Calculated properties

We ran r²SCAN+rVV10 on one CO2 molecule in amorphous silicon oxycarbide with 9% C and no H (modelled as Si42C10O64) (at one cell's bottleneck, in a ring of 9 Si and 9 O atoms, centred 2.43 Å from the nearest atom of the undisturbed glass, closest contact C to O 2.52 Å, at the transition state) (remark: the glass is a bond-switching model; for the intact gas, which may also react with the glass) and found that its highest harmonic eigenfrequency of the guest with the glass immobilised is 2420 cm^-1, its 2nd largest harmonic wavenumber of the guest species with the host immobilized is 1360 cm^-1, its rigid-host harmonic frequency ω of guest mode 3 (in descending order of frequency) is 640 cm^-1, its rigid-host harmonic frequency ω of guest mode 4 (in descending order of frequency) is 620 cm^-1, its rigid-host harmonic frequency ω of guest mode 5 (in descending order of frequency) is 230 cm^-1 and its rigid-host harmonic frequency ω of guest mode 6 (in descending order of frequency) is 160 cm^-1.

When one HF molecule in Si₃₂C₁₆O₄₈H₃₂ model of organosilicate glass (SiCOH) in which one bridge in four is CH₂ (at one cell's lowest site, centred 2.03 Å from the nearest atom of the undisturbed glass, closest contact H to O 1.55 Å, at rest) is calculated with r²SCAN+rVV10 (remark: the glass is a bond-switching model), the highest harmonic eigenfrequency of the guest with the glass immobilised is 3260 cm^-1, the 2nd largest harmonic wavenumber of the guest species with the host immobilized is 890 cm^-1, the rigid-host harmonic frequency ω of guest mode 3 (in descending order of frequency) is 760 cm^-1, the rigid-host harmonic frequency ω of guest mode 4 (in descending order of frequency) is 250 cm^-1, the rigid-host harmonic frequency ω of guest mode 5 (in descending order of frequency) is 60 cm^-1 and the rigid-host harmonic frequency ω of guest mode 6 (in descending order of frequency) is 50 cm^-1.

When one HCl molecule in sp²-bonded amorphous BN (at one cell's lowest site, centred 2.63 Å from the nearest atom of the undisturbed glass, closest contact H to N 1.47 Å, at rest) is calculated with r²SCAN+rVV10 (remark: the glass is a bond-switching model; for the intact gas, which may also react with the glass), the highest harmonic eigenfrequency of the guest with the glass immobilised is 1510 cm^-1, the 2nd largest harmonic wavenumber of the guest species with the host immobilized is 900 cm^-1, the rigid-host harmonic frequency ω of guest mode 3 (in descending order of frequency) is 800 cm^-1, the rigid-host harmonic frequency ω of guest mode 4 (in descending order of frequency) is 230 cm^-1, the rigid-host harmonic frequency ω of guest mode 5 (in descending order of frequency) is 110 cm^-1 and the rigid-host harmonic frequency ω of guest mode 6 (in descending order of frequency) is 50 cm^-1.

We ran r²SCAN+rVV10 on one CH4 molecule in amorphous SiO₂ (low density) (at one cell's bottleneck, in a ring of 10 Si and 10 O atoms, centred 2.07 Å from the nearest atom of the undisturbed glass, closest contact H to O 2.31 Å, at the transition state) (remark: the glass is a bond-switching model) and found that its rigid-host harmonic frequency ω of guest mode 13 (in descending order of frequency) is 260 cm^-1 and its rigid-host harmonic frequency ω of guest mode 14 (in descending order of frequency) is 190 cm^-1.

When one HCl molecule in amorphous SiOCN with 11 at.% H (Si₄₀O₄₀N₁₈C₁₀H₁₄ model) (at one cell's lowest site, centred 2.78 Å from the nearest atom of the undisturbed glass, closest contact H to O 1.80 Å, at rest) is calculated with r²SCAN+rVV10 (remark: the glass is a bond-switching model; for the intact gas, which may also react with the glass), the highest harmonic eigenfrequency of the guest with the glass immobilised is 2590 cm^-1, the 2nd largest harmonic wavenumber of the guest species with the host immobilized is 530 cm^-1, the rigid-host harmonic frequency ω of guest mode 3 (in descending order of frequency) is 460 cm^-1, the rigid-host harmonic frequency ω of guest mode 4 (in descending order of frequency) is 120 cm^-1, the rigid-host harmonic frequency ω of guest mode 5 (in descending order of frequency) is 80 cm^-1 and the rigid-host harmonic frequency ω of guest mode 6 (in descending order of frequency) is 50 cm^-1.

When one N2 molecule in vitreous Si₂N₂O (at one cell's lowest site, centred 2.38 Å from the nearest atom of the undisturbed glass, closest contact N to O 2.51 Å, at rest) is calculated with r²SCAN+rVV10 (remark: a learned potential made the glass; for the intact gas, which may also react with the glass), the highest harmonic eigenfrequency of the guest with the glass immobilised is 2460 cm^-1, the 2nd largest harmonic wavenumber of the guest species with the host immobilized is 320 cm^-1, the rigid-host harmonic frequency ω of guest mode 3 (in descending order of frequency) is 290 cm^-1, the rigid-host harmonic frequency ω of guest mode 4 (in descending order of frequency) is 210 cm^-1, the rigid-host harmonic frequency ω of guest mode 5 (in descending order of frequency) is 180 cm^-1 and the rigid-host harmonic frequency ω of guest mode 6 (in descending order of frequency) is 70 cm^-1.

We ran r²SCAN+rVV10 on one CH4 molecule in hydrogenated amorphous silicon carbonitride (SiCN:H) with 39% H (modelled as Si36N22C28H54) (at one cell's bottleneck, centred 2.11 Å from the nearest atom of the undisturbed glass, closest contact H to H 1.95 Å, at the transition state) (remark: the glass is a bond-switching model) and found that its rigid-host harmonic frequency ω of guest mode 13 (in descending order of frequency) is 170 cm^-1 and its rigid-host harmonic frequency ω of guest mode 14 (in descending order of frequency) is 110 cm^-1.

We ran r²SCAN+rVV10 on one Cl2 molecule in vitreous Si₄O₅N₂ (at one cell's bottleneck, in a ring of 8 Si, 2 N and 6 O atoms, centred 1.82 Å from the nearest atom of the undisturbed glass, closest contact Cl to O 2.64 Å, at the transition state) (remark: a learned potential made the glass; for the intact gas, which may also react with the glass) and found that its highest harmonic eigenfrequency of the guest with the glass immobilised is 550 cm^-1, its 2nd largest harmonic wavenumber of the guest species with the host immobilized is 240 cm^-1, its rigid-host harmonic frequency ω of guest mode 3 (in descending order of frequency) is 200 cm^-1, its rigid-host harmonic frequency ω of guest mode 4 (in descending order of frequency) is 180 cm^-1 and its rigid-host harmonic frequency ω of guest mode 5 (in descending order of frequency) is 100 cm^-1.

When one NH3 molecule in amorphous SiC:H dielectric whose H atomic fraction is 42% (represented by Si₄₀C₄₄H₆₀) (at one cell's lowest site, centred 2.42 Å from the nearest atom of the undisturbed glass, closest contact H to H 1.77 Å, at rest) is calculated with r²SCAN+rVV10 (remark: the glass is a bond-switching model), the highest harmonic eigenfrequency of the guest with the glass immobilised is 3550 cm^-1, the 2nd largest harmonic wavenumber of the guest species with the host immobilized is 3530 cm^-1, the rigid-host harmonic frequency ω of guest mode 3 (in descending order of frequency) is 3420 cm^-1, the rigid-host harmonic frequency ω of guest mode 4 (in descending order of frequency) is 1630 cm^-1, the rigid-host harmonic frequency ω of guest mode 5 (in descending order of frequency) is 1630 cm^-1 and the rigid-host harmonic frequency ω of guest mode 6 (in descending order of frequency) is 1050 cm^-1.

We ran r²SCAN+rVV10 on one H2O molecule in borophosphosilicate glass with three B and two P to 14 Si (modelled as Si28B6P4O75) (at one cell's bottleneck, in a ring of 5 Si, 1 B, 1 P and 7 O atoms, centred 2.12 Å from the nearest atom of the undisturbed glass, closest contact H to O 1.91 Å, at the transition state) (remark: the glass is a bond-switching model; a lower path may be missing) and found that its highest harmonic eigenfrequency of the guest with the glass immobilised is 3780 cm^-1, its 2nd largest harmonic wavenumber of the guest species with the host immobilized is 3700 cm^-1, its rigid-host harmonic frequency ω of guest mode 3 (in descending order of frequency) is 1620 cm^-1, its rigid-host harmonic frequency ω of guest mode 4 (in descending order of frequency) is 620 cm^-1, its rigid-host harmonic frequency ω of guest mode 5 (in descending order of frequency) is 530 cm^-1 and its rigid-host harmonic frequency ω of guest mode 6 (in descending order of frequency) is 290 cm^-1.

We ran r²SCAN+rVV10 on one NH3 molecule in amorphous SiBCN with 8 at.% H (Si₂₈B₂₄N₅₄C₈H₁₀ model) (at one cell's bottleneck, centred 1.35 Å from the nearest atom of the undisturbed glass, closest contact N to H 1.63 Å, at the transition state) (remark: the glass is a bond-switching model; for the intact gas, which may also react with the glass; the gas only turns or shifts at the saddle; the barrier is only a lower bound for its path; a lower path may be missing) and found that its highest harmonic eigenfrequency of the guest with the glass immobilised is 3590 cm^-1, its 2nd largest harmonic wavenumber of the guest species with the host immobilized is 3550 cm^-1, its rigid-host harmonic frequency ω of guest mode 3 (in descending order of frequency) is 3380 cm^-1, its rigid-host harmonic frequency ω of guest mode 4 (in descending order of frequency) is 1640 cm^-1, its rigid-host harmonic frequency ω of guest mode 5 (in descending order of frequency) is 1600 cm^-1 and its rigid-host harmonic frequency ω of guest mode 6 (in descending order of frequency) is 1030 cm^-1.

When one triplet O2 molecule in organosilicate glass (SiCOH) in porous form (methyl:Si = 2:3, cell formula Si₂₇C₁₈O₄₅H₅₄) (at one cell's bottleneck, centred 2.66 Å from the nearest atom of the undisturbed glass, closest contact O to H 2.69 Å, at the transition state) is calculated with r²SCAN+rVV10 (remark: the glass is a bond-switching model; the search can miss sites where the gas takes an electron or reacts; the top is approximate, as no saddle converged), the highest harmonic eigenfrequency of the guest with the glass immobilised is 1640 cm^-1, the 2nd largest harmonic wavenumber of the guest species with the host immobilized is 60 cm^-1, the rigid-host harmonic frequency ω of guest mode 3 (in descending order of frequency) is 40 cm^-1, the rigid-host harmonic frequency ω of guest mode 4 (in descending order of frequency) is 40 cm^-1 and the rigid-host harmonic frequency ω of guest mode 5 (in descending order of frequency) is 30 cm^-1.

When one N2 molecule in amorphous SiO₂ network averaging 1/6 OH group per Si atom (model stoichiometry Si₃₆O₇₅H₆) (at one cell's bottleneck, in a ring of 7 Si and 7 O atoms, centred 2.06 Å from the nearest atom of the undisturbed glass, closest contact N to H 2.26 Å, at the transition state) is calculated with r²SCAN+rVV10 (remark: the glass is a bond-switching model), the highest harmonic eigenfrequency of the guest with the glass immobilised is 2470 cm^-1, the 2nd largest harmonic wavenumber of the guest species with the host immobilized is 330 cm^-1, the rigid-host harmonic frequency ω of guest mode 3 (in descending order of frequency) is 300 cm^-1, the rigid-host harmonic frequency ω of guest mode 4 (in descending order of frequency) is 220 cm^-1 and the rigid-host harmonic frequency ω of guest mode 5 (in descending order of frequency) is 200 cm^-1.

We ran r²SCAN+rVV10 on one Ar atom in vitreous GeS₂ (at one cell's bottleneck, centred 2.53 Å from the nearest atom of the undisturbed glass, closest contact Ar to S 3.02 Å, at the transition state) (remark: a learned potential made the glass; the top is approximate, as no saddle converged) and found that its highest harmonic eigenfrequency of the guest with the glass immobilised is 150 cm^-1 and its 2nd largest harmonic wavenumber of the guest species with the host immobilized is 110 cm^-1.

We ran r²SCAN+rVV10 on one H2O molecule in vitreous HfSiO₄ (at one cell's lowest site, centred 2.44 Å from the nearest atom of the undisturbed glass, closest contact H to O 1.57 Å, at rest) (remark: a learned potential made the glass; bonds of the glass change; for the intact gas, which may also react with the glass) and found that its rigid-host harmonic frequency ω of guest mode 7 (in descending order of frequency) is 600 cm^-1, its rigid-host harmonic frequency ω of guest mode 8 (in descending order of frequency) is 290 cm^-1 and its rigid-host harmonic frequency ω of guest mode 9 (in descending order of frequency) is 220 cm^-1.

When one Ar atom in vitreous HfO₂ (at one cell's lowest site, centred 2.24 Å from the nearest atom of the undisturbed glass, closest contact Ar to O 2.58 Å, at rest) is calculated with r²SCAN+rVV10 (remark: a learned potential made the glass), the highest harmonic eigenfrequency of the guest with the glass immobilised is 260 cm^-1, the 2nd largest harmonic wavenumber of the guest species with the host immobilized is 180 cm^-1 and the rigid-host harmonic frequency ω of guest mode 3 (in descending order of frequency) is 120 cm^-1.